Relaxed structures from a DFT study of an Al vacancy near the interface of Si3N4 on the polar faces of Al0.25Ga0.75N

They can include metastable forms and reference structures, such as a clean host or a free molecule. Learned potentials proposed many of the starting structures, and made any amorphous part.

A periodic cell (Al19Ga55H21N146Si50, charge +2, net moment 1 μB), relaxed in r2SCAN:
291
Lattice="11.4786 0 0 -0.4415 11.4701 0 -0.3003 -0.2072 23.7841" pbc="T T T"
H 7.25 10.298 0.013
N 10.179 1.172 0.458
N 0.022 6.618 0.552
N 9.144 4.394 0.669
N 6.964 1.966 0.771
N 3.815 2.703 0.832
N 6.065 5.021 0.759
N 10.548 9.647 0.838
N 4.285 11.063 0.773
N 0.725 3.508 0.862
N 8.303 7.365 0.927
N 5.23 8.033 0.904
N 2.107 8.867 0.858
N 1.627 0.383 0.966
N 3.077 5.808 1.009
N 7.449 10.408 0.998
Ga 8.719 2.474 1.21
Al 0.375 1.629 1.288
Al 9.23 10.938 1.295
Ga 6.517 0.262 1.403
Ga 3.356 0.875 1.419
Ga 5.678 3.183 1.38
Ga 2.585 4.085 1.405
Ga 10.895 4.889 1.356
Ga 7.809 5.566 1.428
Al 4.761 6.266 1.448
Ga 1.746 7.035 1.404
Ga 10.132 7.829 1.367
Al 0.822 10.153 1.413
Ga 6.975 8.619 1.532
Ga 3.888 9.316 1.486
N 8.769 2.472 3.213
N 9.219 10.893 3.228
N 0.333 1.704 3.257
N 5.635 3.309 3.35
N 10.912 4.818 3.301
N 7.796 5.539 3.341
N 0.842 10.048 3.333
N 6.506 0.182 3.356
N 3.473 0.94 3.38
N 2.542 4.041 3.431
N 4.805 6.322 3.372
N 1.684 7.078 3.429
N 10.113 7.778 3.352
N 6.937 8.594 3.444
N 3.872 9.3 3.419
Ga 0.756 3.499 3.565
Ga 1.681 0.409 3.884
Ga 10.051 1.206 3.904
Ga 6.976 1.99 3.91
Al 3.034 5.832 3.905
Ga 10.533 9.605 3.938
Ga 7.433 10.412 3.949
Ga 3.893 2.728 3.972
Ga 9.132 4.242 3.973
Al 6.072 5.047 3.965
Ga 8.31 7.313 3.975
Al 5.206 8.071 4.003
Al 2.119 8.832 3.999
Ga 4.331 11.124 4.022
Ga -0.057 6.508 4.073
N 9.068 4.22 5.831
N 3.015 5.871 5.844
N 1.69 0.442 5.875
N 10.073 1.19 5.864
N 6.944 1.913 5.881
N 3.855 2.751 5.921
N 6.058 5.046 5.85
N 8.323 7.344 5.912
N 5.187 8.145 5.886
N 2.158 8.835 5.906
N 10.538 9.588 5.898
N 7.405 10.441 5.907
N 4.343 11.128 5.979
N -0.004 6.408 6.159
Al 6.529 0.198 6.529
Ga 8.731 2.509 6.476
Ga 5.701 3.255 6.519
Ga 7.876 5.519 6.46
Ga 4.822 6.357 6.527
Ga 6.974 8.634 6.506
Al 3.895 9.374 6.532
Ga 9.173 10.85 6.543
Ga 3.452 0.958 6.578
Ga 2.818 4.173 6.618
Al 1.782 7.103 6.555
Ga 10.063 7.822 6.594
Ga 0.827 10.085 6.57
Ga 0.278 1.401 6.654
N 0.061 5.078 6.792
N 11.144 4.981 8.165
N 6.551 0.234 8.43
N 8.781 2.525 8.42
N 7.835 5.587 8.404
N 1.783 7.152 8.417
N 6.956 8.648 8.446
N 3.942 9.358 8.416
N 3.434 1.023 8.526
N 0.425 1.74 8.505
N 5.646 3.301 8.473
N 2.657 4.04 8.492
N 4.848 6.34 8.48
N 10.107 7.962 8.507
N 0.855 10.222 8.527
N 9.222 10.941 8.484
Ga 9.22 4.353 8.894
Al 6.129 5.049 9.049
Ga 8.313 7.381 9.028
Al 5.239 8.119 9.047
Ga 10.062 1.259 9.124
Ga 6.998 2.019 9.086
Al 3.94 2.759 9.127
Ga 0.879 3.569 9.079
Ga 3.06 5.872 9.142
Ga 0.008 6.733 9.051
Ga 7.433 10.426 9.098
Ga 4.335 11.155 9.082
Al 1.752 0.469 9.195
Ga 2.193 8.913 9.152
Ga 10.563 9.738 9.225
N 9.262 4.342 10.84
N 6.157 5.016 10.936
N 0.009 6.672 10.945
N 8.359 7.408 10.924
N 5.224 8.111 10.925
N 10.09 1.314 11.042
N 7.064 2.009 11.047
N 3.927 2.785 11.008
N 7.447 10.434 11.048
N 4.28 11.076 11.011
N 1.699 0.48 11.09
N 0.837 3.531 11.054
N 2.993 5.866 11.058
N 2.2 8.838 11.098
N 10.573 9.784 11.223
Al 8.816 2.618 11.54
Ga 10.993 4.896 11.518
Ga 6.485 0.197 11.599
Al 0.371 1.742 11.634
Ga 5.697 3.25 11.649
Ga 7.9 5.636 11.552
Ga 4.822 6.292 11.576
Ga 10.109 7.929 11.617
Ga 6.997 8.618 11.579
Al 3.951 9.296 11.638
Ga 3.49 0.988 11.731
Al 1.696 7.099 11.698
Ga 2.629 4.078 11.788
Ga 9.139 11.05 11.786
Ga 0.958 10.141 11.901
H 0.268 1.59 13.209
H 3.678 1.132 13.298
N 8.964 2.968 13.347
N 6.106 0.034 13.423
N 10.816 5.211 13.434
N 8.098 5.78 13.464
N 5.024 6.121 13.462
N 10.006 7.83 13.499
N 6.989 8.292 13.454
N 1.406 7.169 13.553
N 4.07 8.711 13.567
N 5.588 3.158 13.728
N 2.958 4.29 13.656
N 9.04 0.012 13.79
N 1.584 9.848 13.818
H 0.001 4.543 13.866
Si 9.166 4.58 13.921
H 6.558 3.417 13.953
Si 8.405 7.424 14.006
H 4.273 9.64 13.976
Si -0.2 6.853 14.123
Si 5.498 7.632 14.056
Si 4.562 4.669 14.221
H 0.454 2.67 14.297
Si 2.393 8.359 14.329
H 9.338 10.993 14.355
Si 5.631 1.363 14.467
Si 8.856 1.748 14.544
Si 6.973 11.2 14.488
N 0.556 3.413 14.999
N 7.286 1.407 15.14
Si 2.178 3.912 15.125
Si 0.897 10.617 15.113
N 1.526 0.82 15.371
N 10.669 10.658 15.524
N 9.21 4.33 15.585
N 10.106 1.852 15.748
N 3.377 2.75 15.705
N 8.466 7.856 15.711
N 4.67 0.48 15.768
N 5.691 7.667 15.762
N 6.598 10.189 15.785
N -0.381 6.793 15.869
Si 10.623 3.471 16.026
N 4.712 4.846 15.95
N 2.809 8.056 16.012
Si -0.1 0.817 16.133
Si 3.026 1.189 16.139
H 9.025 5.113 16.198
N 1.954 5.265 16.248
Si 7.042 8.597 16.297
N 1.28 10.03 16.749
Si 4.541 3.353 16.846
Si 9.806 7.584 16.751
Si 4.373 7.938 16.758
Si 5.272 10.872 16.78
H 6.437 2.086 16.942
Si 0.502 5.755 17.01
Si 3.443 5.402 17.06
Si -0.374 10.202 17.147
N 4.244 9.588 17.388
N 11.072 4.213 17.472
Si 2.506 9.176 17.455
N 5.699 2.377 17.59
H 6.805 6.045 17.691
N 2.594 1.358 17.787
N 10.297 8.918 17.791
N -0.153 0.321 17.854
N 9.395 6.433 17.941
N 6.853 0.126 18.034
N 4.053 6.709 17.959
N 7.083 8.771 18.009
N 3.49 4.01 18.059
H 2.035 0.619 18.187
N 0.601 6.747 18.448
H 8.738 2.142 18.498
Si 7.923 5.993 18.647
Si 7.369 10.362 18.738
Si 2.663 2.737 18.793
Si 10.056 3.887 18.909
Si 5.915 1.277 19.014
N 9.633 2.207 18.977
N 8.348 4.43 19.198
Si 10.561 6.511 19.227
N 2.102 8.852 19.19
Si 10.351 0.684 19.265
N 8.975 10.67 19.36
Si 10.106 9.295 19.495
Si 6.495 8.126 19.569
Si 4.267 6.282 19.68
N 4.974 -0.062 19.815
N 1.29 3.029 19.831
Si 1.601 7.27 19.795
N 10.922 4.978 19.943
N 3.793 2.305 19.99
N 5.415 4.906 20.029
N 2.557 5.862 20.139
N 7.491 6.863 20.102
N 4.888 7.926 20.129
N 6.388 2.478 20.239
N 9.895 7.77 20.175
N 6.633 9.754 20.174
Si 7.096 4.048 20.287
N 2.131 0.319 20.366
Si 1.707 10.063 20.434
Si 1.12 4.656 20.473
N -0.035 9.885 20.457
Si 3.764 0.741 20.648
Si 4.882 3.371 20.611
Si 4.775 9.733 20.654
Si 1.115 1.594 20.904
N 10.974 0.936 20.991
H -0.398 10.695 20.973
Si 8.684 7.378 21.32
N 0.697 7.37 21.428
H 0.154 8.234 21.382
N 3.127 9.872 21.531
Si 7.25 10.091 21.77
N 8.348 0.285 21.997
N 7.33 4.324 22.032
N 0.767 4.825 22.2
N 9.535 6.029 22.223
N 8.201 8.747 22.189
H 7.536 0.842 22.287
N 4.056 0.934 22.335
Si 9.789 1.248 22.341
N 4.487 3.648 22.271
N 5.522 10.141 22.267
N 1.641 2.282 22.411
N 10.093 3.031 22.386
H 5.451 6.149 22.398
Si -0.176 6.24 22.49
Si 8.938 4.405 22.674
Si 5.746 4.755 22.782
Si 4.035 10.815 22.799
Si 3.409 2.405 22.884
Si 0.347 3.344 22.895
H 1.872 8.621 23.619
H 10.183 9.389 23.598
H 7.973 7.34 23.7
H 4.961 7.887 23.667

A periodic cell (Al19Ga55H21N146Si50, charge +2, net moment 1 μB), relaxed in r2SCAN:
291
Lattice="11.4786 0 0 -0.4415 11.4701 0 -0.3003 -0.2072 23.7841" pbc="T T T"
H 7.273 10.329 0.013
N 10.203 1.215 0.478
N 0.059 6.658 0.532
N 9.191 4.421 0.684
N 7.024 1.999 0.826
N 3.857 2.724 0.834
N 6.121 5.037 0.781
N 2.148 8.919 0.819
N 10.577 9.702 0.8
N 4.324 11.097 0.776
N 0.762 3.545 0.865
N 8.315 7.364 0.927
N 5.265 8.058 0.901
N 1.657 0.427 0.967
N 3.136 5.832 0.967
N 7.478 10.432 0.997
Ga 8.774 2.523 1.247
Al 0.406 1.669 1.302
Ga 10.146 7.884 1.311
Al 9.256 10.979 1.29
Ga 6.553 0.286 1.415
Ga 3.388 0.901 1.424
Ga 5.713 3.208 1.395
Ga 2.63 4.119 1.388
Ga 10.944 4.939 1.357
Al 4.809 6.288 1.444
Ga 1.809 7.078 1.354
Al 0.853 10.191 1.398
Ga 7.865 5.568 1.478
Ga 7.008 8.642 1.526
Ga 3.924 9.345 1.479
N 9.238 10.957 3.217
N 0.362 1.758 3.27
N 8.824 2.563 3.303
N 10.991 4.897 3.304
N 1.777 7.138 3.338
N 10.114 7.866 3.263
N 0.875 10.091 3.317
N 6.545 0.226 3.37
N 3.506 0.971 3.383
N 5.679 3.341 3.366
N 2.6 4.073 3.412
N 7.893 5.532 3.427
N 4.871 6.338 3.374
N 6.973 8.623 3.44
N 3.923 9.339 3.408
Ga 0.814 3.555 3.563
Ga 1.707 0.448 3.887
Ga 10.088 1.242 3.928
Ga 7.018 2.031 3.915
Al 3.074 5.87 3.875
Ga 10.555 9.66 3.916
Ga 3.933 2.756 3.968
Ga 9.3 4.309 4.03
Al 6.133 5.067 3.986
Ga 0.004 6.676 4.026
Ga 8.364 7.362 3.973
Al 5.243 8.1 3.998
Al 2.163 8.874 3.981
Ga 7.465 10.443 3.951
Ga 4.364 11.154 4.023
N 3.039 5.88 5.818
N 1.695 0.503 5.874
N 10.071 1.223 5.886
N 7 1.967 5.899
N 3.909 2.763 5.919
N 6.174 5.048 5.877
N 0.037 6.781 5.879
N 8.35 7.378 5.91
N 5.209 8.155 5.881
N 2.214 8.902 5.882
N 10.528 9.711 5.866
N 7.409 10.465 5.91
N 4.369 11.161 5.979
N 9.424 4.283 6.124
Al 6.541 0.217 6.536
Ga 5.724 3.269 6.549
Ga 4.844 6.369 6.515
Al 1.715 7.137 6.459
Ga 10.147 7.886 6.494
Ga 6.99 8.653 6.506
Al 3.912 9.392 6.524
Ga 0.836 10.111 6.531
Ga 3.458 0.97 6.577
Ga 8.746 2.445 6.572
Ga 2.885 4.187 6.604
Ga 7.932 5.611 6.558
Ga 9.176 10.88 6.551
Ga 0.281 1.472 6.661
N 10.746 4.262 6.771
N 10.81 4.638 8.152
N 6.51 0.202 8.435
N 1.713 7.082 8.351
N 10.071 7.914 8.444
N 6.926 8.623 8.444
N 3.907 9.323 8.409
N 3.399 0.994 8.525
N 0.383 1.661 8.537
N 8.702 2.453 8.486
N 5.597 3.279 8.493
N 2.569 4.004 8.456
N 7.777 5.561 8.463
N 4.8 6.31 8.466
N 0.829 10.181 8.502
N 9.189 10.901 8.496
Ga -0.077 6.604 8.896
Ga 9.079 4.271 9.041
Ga 8.295 7.368 9.027
Al 5.205 8.09 9.038
Ga 6.926 1.969 9.127
Al 3.878 2.731 9.127
Ga 0.79 3.49 9.072
Al 6.065 5.031 9.074
Ga 2.995 5.842 9.107
Ga 2.138 8.849 9.108
Ga 7.401 10.398 9.103
Ga 4.292 11.117 9.082
Al 1.716 0.416 9.192
Ga 10.028 1.2 9.163
Ga 10.543 9.679 9.195
N -0.044 6.591 10.845
N 9.172 4.293 10.937
N 8.319 7.37 10.922
N 5.189 8.075 10.914
N 3.873 2.753 11.005
N 6.1 4.986 10.954
N 2.946 5.826 11.028
N 4.237 11.038 11.013
N 1.659 0.434 11.089
N 10.046 1.274 11.078
N 7.007 1.97 11.078
N 0.787 3.489 11.051
N 2.155 8.789 11.064
N 7.408 10.403 11.054
N 10.54 9.733 11.201
Ga 10.941 4.852 11.515
Ga 6.438 0.153 11.613
Al 0.336 1.7 11.643
Al 8.759 2.561 11.596
Ga 7.832 5.614 11.592
Ga 4.762 6.267 11.573
Al 1.634 7.052 11.645
Ga 10.082 7.87 11.578
Ga 6.961 8.586 11.572
Al 3.904 9.252 11.615
Ga 3.444 0.95 11.733
Ga 5.64 3.218 11.66
Ga 2.58 4.048 11.783
Ga 9.109 10.997 11.792
Ga 0.92 10.093 11.883
H 0.256 1.566 13.221
H 3.633 1.103 13.295
N 6.079 0.016 13.438
N 8.928 2.939 13.387
N 10.784 5.187 13.431
N 6.965 8.273 13.448
N 8.06 5.76 13.495
N 4.987 6.106 13.457
N 1.373 7.144 13.516
N 9.981 7.798 13.47
N 4.042 8.688 13.55
N 2.934 4.267 13.649
N 5.562 3.135 13.734
N 9.018 -0.015 13.806
N 1.554 9.821 13.805
H 6.534 3.395 13.944
H -0.027 4.521 13.861
Si 9.135 4.559 13.938
Si 8.383 7.409 14.003
Si 5.474 7.615 14.05
H 4.239 9.621 13.951
Si -0.226 6.831 14.108
Si 4.537 4.652 14.218
H 0.436 2.657 14.3
Si 2.366 8.331 14.307
H 9.315 10.964 14.371
Si 5.615 1.347 14.481
Si 6.95 11.178 14.492
Si 8.837 1.719 14.575
N 0.54 3.398 15.004
Si 2.162 3.898 15.125
Si 0.889 10.606 15.105
N 7.264 1.381 15.158
N 1.523 0.808 15.373
N 10.662 10.653 15.525
N 9.198 4.322 15.603
N 3.365 2.742 15.71
N 8.46 7.857 15.705
N 4.656 0.471 15.78
N 10.094 1.839 15.769
N 5.681 7.652 15.756
N 6.58 10.172 15.79
N 4.699 4.839 15.944
N -0.39 6.789 15.857
Si 10.611 3.461 16.035
N 2.797 8.044 15.995
Si -0.102 0.811 16.137
Si 3.017 1.181 16.149
H 9.025 5.112 16.212
N 1.945 5.257 16.243
Si 7.03 8.584 16.297
Si 9.801 7.585 16.745
Si 4.36 7.928 16.745
N 1.277 10.022 16.741
Si 4.534 3.349 16.846
Si 5.262 10.861 16.784
H 6.43 2.08 16.937
Si 0.496 5.755 17.002
Si 3.435 5.397 17.056
Si -0.374 10.199 17.146
Si 2.499 9.167 17.448
N 4.234 9.574 17.382
N 11.071 4.213 17.473
N 5.697 2.375 17.588
H 6.806 6.048 17.7
N 2.589 1.357 17.798
N 10.293 8.918 17.789
N -0.147 0.317 17.859
N 9.397 6.436 17.939
N 6.853 0.121 18.031
N 4.044 6.706 17.953
N 7.083 8.766 18.009
N 3.488 4.009 18.06
H 2.029 0.621 18.2
N 0.605 6.752 18.437
H 8.749 2.145 18.508
Si 7.928 5.997 18.652
Si 7.374 10.361 18.733
Si 2.664 2.739 18.8
Si 10.065 3.891 18.915
Si 5.925 1.279 19.01
N 9.644 2.21 18.988
N 8.358 4.433 19.201
Si 10.567 6.518 19.221
N 2.105 8.857 19.188
Si 10.361 0.686 19.272
N 8.979 10.674 19.363
Si 10.111 9.3 19.493
Si 6.501 8.127 19.573
Si 4.271 6.285 19.675
N 4.98 -0.052 19.813
N 1.289 3.033 19.833
Si 1.606 7.275 19.787
N 10.931 4.987 19.941
N 3.793 2.321 20.005
N 5.426 4.913 20.028
N 2.562 5.865 20.132
N 7.5 6.867 20.108
N 4.892 7.929 20.127
N 6.397 2.483 20.236
N 9.903 7.775 20.172
N 6.641 9.758 20.174
Si 7.111 4.05 20.292
N 2.141 0.326 20.377
Si 1.717 10.07 20.435
Si 1.129 4.664 20.469
N -0.028 9.895 20.451
Si 4.895 3.381 20.614
Si 3.774 0.751 20.651
Si 4.785 9.74 20.655
Si 1.127 1.605 20.914
N 10.987 0.944 21.002
H -0.39 10.703 20.971
Si 8.696 7.387 21.322
N 0.711 7.383 21.414
H 0.167 8.246 21.368
N 3.142 9.883 21.534
Si 7.267 10.099 21.768
N 8.37 0.294 22.015
N 7.358 4.324 22.038
N 0.785 4.843 22.194
N 9.553 6.042 22.225
N 8.215 8.757 22.187
H 7.559 0.846 22.317
N 4.078 0.948 22.335
Si 9.807 1.269 22.349
N 4.524 3.659 22.282
N 5.539 10.153 22.265
N 1.666 2.301 22.415
N 10.118 3.049 22.392
H 5.487 6.155 22.412
Si -0.156 6.259 22.484
Si 8.965 4.421 22.679
Si 5.785 4.762 22.798
Si 4.058 10.833 22.802
Si 3.438 2.421 22.887
Si 0.374 3.365 22.899
H 1.924 8.7 23.58
H 10.223 9.471 23.559
H 7.944 7.278 23.696
H 4.995 7.908 23.663

A periodic cell (Al19Ga55H21N146Si50, charge +1), relaxed in r2SCAN:
291
Lattice="11.4786 0 0 -0.4415 11.4701 0 -0.3003 -0.2072 23.7841" pbc="T T T"
H 7.266 10.31 0.021
N 10.172 1.202 0.496
N 0.011 6.61 0.572
N 9.141 4.399 0.687
N 6.954 1.975 0.796
N 3.791 2.719 0.846
N 6.06 5.026 0.771
N 10.538 9.665 0.846
N 4.27 11.072 0.777
N 0.71 3.53 0.863
N 8.29 7.36 0.94
N 5.217 8.039 0.909
N 2.087 8.888 0.868
N 1.593 0.424 0.994
N 3.06 5.799 1.004
N 7.447 10.417 1.009
Ga 8.708 2.492 1.234
Al 9.229 10.964 1.316
Ga 6.505 0.264 1.411
Ga 3.332 0.892 1.439
Al 0.369 1.696 1.384
Ga 5.649 3.188 1.389
Ga 10.89 4.856 1.438
Ga 7.806 5.557 1.448
Ga 1.744 7.04 1.409
Ga 10.128 7.839 1.36
Al 0.809 10.187 1.435
Ga 2.531 4.088 1.486
Al 4.736 6.268 1.45
Ga 6.965 8.625 1.534
Ga 3.872 9.324 1.495
N 9.216 10.927 3.241
N 0.331 1.799 3.323
N 8.737 2.496 3.256
N 10.102 7.808 3.338
N 0.837 10.081 3.349
N 6.492 0.18 3.362
N 3.461 0.952 3.391
N 5.609 3.315 3.351
N 10.846 4.817 3.382
N 7.779 5.533 3.372
N 4.797 6.332 3.372
N 1.678 7.093 3.426
N 6.935 8.602 3.448
N 3.864 9.306 3.426
N 2.505 4.06 3.455
Ga 1.652 0.462 3.923
Ga 10.065 1.24 3.931
Ga 6.937 1.99 3.902
Al 3.025 5.833 3.93
Ga 10.53 9.63 3.939
Ga 3.854 2.752 3.99
Ga 0.719 3.579 4.027
Al 6.04 5.048 3.959
Ga 8.312 7.323 3.961
Al 5.2 8.077 4.008
Al 2.105 8.849 4.01
Ga 7.436 10.425 3.956
Ga 4.31 11.133 4.029
Ga 9.079 4.24 4.074
Ga -0.07 6.532 4.054
N 6.079 5.024 5.841
N 1.641 0.526 5.905
N 10.07 1.271 5.885
N 6.928 1.933 5.874
N 3.841 2.763 5.932
N 3.049 5.868 5.857
N 8.358 7.284 5.898
N 5.204 8.139 5.889
N 2.142 8.85 5.913
N 10.536 9.599 5.894
N 7.426 10.44 5.91
N 4.341 11.131 5.983
N 0.688 3.817 6.082
N 0.049 6.343 6.078
Ga 8.693 2.556 6.414
Ga 7.886 5.451 6.408
Al 6.534 0.194 6.521
Ga 5.635 3.247 6.517
Ga 4.813 6.335 6.523
Al 1.795 7.081 6.534
Ga 6.995 8.62 6.493
Al 3.894 9.368 6.526
Ga 9.208 10.912 6.533
Ga 3.43 0.973 6.569
Ga 0.323 1.81 6.588
Ga 2.605 4.121 6.563
N 11.171 4.856 6.612
Ga 10.112 7.798 6.551
Ga 0.818 10.166 6.557
N 11.134 4.841 8.165
N 6.565 0.221 8.421
N 8.794 2.531 8.364
N 7.885 5.536 8.351
N 1.803 7.12 8.401
N 6.983 8.624 8.431
N 3.956 9.341 8.411
N 3.443 1.013 8.526
N 0.44 1.729 8.527
N 5.661 3.285 8.47
N 2.685 4.032 8.5
N 4.884 6.325 8.474
N 10.143 7.91 8.468
N 0.869 10.206 8.521
N 9.238 10.925 8.476
Ga 9.277 4.324 8.909
Al 6.156 5.026 9.024
Ga 0.035 6.643 8.986
Ga 8.346 7.351 8.985
Al 5.259 8.102 9.029
Ga 10.102 1.251 9.079
Ga 7.015 2.01 9.059
Al 3.945 2.758 9.113
Ga 0.927 3.53 9.094
Ga 3.088 5.835 9.118
Ga 2.195 8.889 9.126
Ga 7.453 10.412 9.075
Ga 4.337 11.147 9.065
Al 1.743 0.465 9.17
Ga 10.583 9.707 9.188
N 9.274 4.322 10.846
N 6.181 5.005 10.916
N 0.023 6.639 10.905
N 8.374 7.383 10.889
N 5.241 8.097 10.91
N 10.095 1.303 11.017
N 7.082 1.993 11.028
N 3.943 2.772 11.004
N 3.013 5.854 11.048
N 7.458 10.415 11.03
N 4.292 11.061 11
N 1.712 0.465 11.085
N 0.856 3.515 11.08
N 2.209 8.821 11.082
N 10.584 9.76 11.197
Al 8.829 2.597 11.533
Ga 11.013 4.876 11.513
Ga 7.917 5.62 11.54
Ga 6.497 0.179 11.58
Al 0.378 1.723 11.622
Ga 5.714 3.238 11.627
Ga 4.839 6.278 11.556
Ga 10.128 7.902 11.582
Ga 7.014 8.599 11.553
Al 3.961 9.279 11.612
Ga 3.503 0.976 11.714
Al 1.706 7.08 11.67
Ga 9.153 11.035 11.748
Ga 2.645 4.068 11.78
Ga 0.969 10.128 11.875
H 0.249 1.558 13.199
H 3.724 1.127 13.289
N 8.971 2.959 13.341
N 6.116 0.022 13.409
N 10.823 5.205 13.429
N 5.041 6.11 13.449
N 6.999 8.283 13.435
N 8.108 5.773 13.454
N 1.411 7.16 13.535
N 10.013 7.819 13.474
N 4.076 8.699 13.551
N 5.597 3.153 13.717
N 2.967 4.287 13.653
N 9.044 0.007 13.78
N 1.587 9.839 13.811
H 6.565 3.408 13.946
H 0.009 4.537 13.86
Si 9.174 4.572 13.911
Si 8.415 7.419 13.99
Si 5.508 7.624 14.039
H 4.28 9.63 13.954
Si -0.194 6.847 14.109
Si 4.571 4.663 14.211
H 0.46 2.66 14.293
Si 2.398 8.351 14.312
H 9.343 10.987 14.338
Si 5.627 1.354 14.444
Si 8.86 1.738 14.535
Si 6.979 11.195 14.477
N 0.563 3.404 14.996
N 7.286 1.401 15.128
Si 2.184 3.91 15.118
Si 0.903 10.609 15.107
N 1.531 0.812 15.369
N 10.675 10.652 15.523
N 9.215 4.325 15.576
N 10.109 1.846 15.744
N 3.379 2.747 15.703
N 5.698 7.666 15.75
N 8.473 7.857 15.699
N 4.673 0.475 15.76
N 6.604 10.188 15.78
N 4.715 4.844 15.944
N -0.377 6.793 15.86
Si 10.627 3.465 16.02
N 2.815 8.052 15.999
Si -0.096 0.812 16.13
Si 3.03 1.186 16.137
H 9.032 5.111 16.186
N 1.955 5.263 16.244
Si 7.047 8.597 16.29
Si 9.809 7.584 16.744
Si 4.378 7.936 16.745
N 1.285 10.024 16.747
Si 4.542 3.353 16.841
Si 5.276 10.872 16.773
H 6.433 2.08 16.936
Si 0.503 5.755 17.005
Si 3.447 5.402 17.054
Si -0.368 10.201 17.146
N 4.248 9.584 17.381
N 11.072 4.213 17.466
Si 2.511 9.17 17.451
N 5.7 2.376 17.586
H 6.806 6.048 17.689
N 2.595 1.36 17.785
N 10.297 8.918 17.788
N -0.151 0.319 17.854
N 9.395 6.434 17.936
N 6.849 0.127 18.033
N 4.057 6.71 17.952
N 7.084 8.773 18.005
N 3.492 4.011 18.054
H 2.04 0.62 18.189
N 0.601 6.749 18.445
H 8.742 2.14 18.494
Si 7.923 5.995 18.645
Si 7.368 10.365 18.736
Si 2.665 2.74 18.793
Si 10.055 3.889 18.906
Si 5.911 1.282 19.015
N 9.637 2.208 18.973
N 8.347 4.432 19.199
Si 10.56 6.513 19.225
N 2.103 8.853 19.189
Si 10.355 0.686 19.271
N 8.974 10.673 19.359
Si 10.104 9.296 19.492
Si 6.494 8.13 19.569
Si 4.266 6.285 19.678
N 4.971 -0.056 19.817
N 1.291 3.032 19.83
Si 1.597 7.273 19.799
N 10.92 4.979 19.937
N 3.799 2.309 19.986
N 5.414 4.909 20.03
N 2.557 5.867 20.138
N 7.491 6.866 20.099
N 4.887 7.931 20.127
N 6.389 2.483 20.24
N 9.892 7.771 20.172
N 6.632 9.758 20.174
Si 7.097 4.053 20.295
N 2.129 0.326 20.369
N -0.036 9.891 20.448
Si 1.708 10.07 20.432
Si 1.115 4.657 20.478
Si 4.882 3.374 20.62
Si 3.762 0.749 20.655
Si 4.772 9.741 20.658
Si 1.112 1.602 20.913
N 10.972 0.942 20.999
H -0.4 10.699 20.969
Si 8.684 7.377 21.324
N 0.692 7.371 21.433
H 0.148 8.234 21.386
N 3.126 9.881 21.53
Si 7.249 10.094 21.775
N 8.356 0.284 22.02
N 7.329 4.329 22.041
N 0.76 4.83 22.198
N 9.532 6.032 22.229
N 8.195 8.747 22.186
H 7.546 0.834 22.332
N 4.049 0.946 22.341
N 4.486 3.65 22.278
N 5.518 10.153 22.267
Si 9.793 1.258 22.37
N 1.638 2.295 22.413
N 10.088 3.038 22.392
H 5.449 6.15 22.403
Si -0.179 6.24 22.513
Si 8.937 4.408 22.693
Si 5.743 4.757 22.796
Si 4.03 10.827 22.807
Si 3.395 2.418 22.903
Si 0.344 3.354 22.913
H 1.85 8.646 23.629
H 10.183 9.42 23.605
H 7.954 7.309 23.71
H 4.947 7.893 23.672
